{"compound": "ordered Hf0.5Zr0.5O2", "space_group": "Pc, monoclinic", "system": "defect pair of a strontium atom occupying a hafnium lattice site and a hydrogen interstitial, polar orthorhombic phase, Hf and Zr in alternate (001) planes, charge 0, spin 1/2, about C1 symmetry, nucleus: Zr with 7 O at 2.02 to 2.29 Å, 4.02 Å from the atom with the most spin", "method": "HSE06 hybrid DFT", "remark": "this charge is never the stable one; the isotropic part is numerically unsure by about 3 MHz; the isotropic part lacks core polarization", "isotropic ⁹¹Zr hyperfine coupling a [MHz]": -16.4}
{"compound": "monoclinic ZrO2", "system": "defect pair of a chlorine atom occupying an oxygen lattice site and a scandium atom occupying a zirconium lattice site, charge -1, spin 1/2, on the O site with 3 Zr at a mean 2.09 Å, about C1 symmetry, nucleus: Zr with 7 O at 2.03 to 2.30 Å, 4.0 Å from the atom with the most spin", "method": "HSE06 hybrid DFT", "remark": "hardly checked against measurements for such a metal; much of the isotropic part may be the PAW potential's error; the isotropic part is numerically unsure by about 3 MHz; the orbital term is left out, and may be large; the isotropic part lacks core polarization", "isotropic ⁹¹Zr hyperfine coupling a [MHz]": 4.93}